First-principles data

Pt/Rh(111) at +1% strain, 150 °C, 10000 Pa by our DFT code (PBE) (remark: counted from water less hydrogen) → energy of adsorbed oxygen 1.85 eV
Cu/Rh(111), 100 °C, 10000 Pa by our DFT code (PBE) (remark: counted from water less hydrogen) → energy of adsorbed oxygen 0.65 eV
−2% strained Rh3Au/Os(0001) surface at 10000 Pa and 110 °C by our DFT code (PBE) (remark: counted from water less hydrogen) → energy of adsorbed oxygen 0.74 eV
−2% strained Rh(111) at 10000 Pa and 150 °C by VASP (RPBE) (remark: counted from water less hydrogen) → energy of adsorbed oxygen 0.77 eV
Os-covered Ru(0001) strained by −0.4% at a temperature of 105 °C and a pressure of 5 Pa by RPBE (remark: counted from water less hydrogen) → energy of adsorbed oxygen 0.03 eV
Pt/Co/Ru(0001) at +1.5% strain, 25 °C, 1 Pa by RPBE (remark: counted from water less hydrogen) → energy of adsorbed oxygen 2.30 eV
Cu-covered Ru(0001) strained by −1% at a temperature of 150 °C and a pressure of 100 Pa by RPBE (remark: counted from water less hydrogen) → energy of adsorbed oxygen 0.78 eV
iridium (111) surface capped with Cu3Pt (1000 Pa, 25 °C) by VASP (RPBE) (remark: counted from water less hydrogen) → energy of adsorbed oxygen 0.94 eV